First-principles data

Ba2ZrPbO6 (space group I4/m, no. 87) by PBEsol (remark: without LO-TO splitting) → highest phonon wavenumber at q = 0 (without LO–TO splitting) 720 cm-1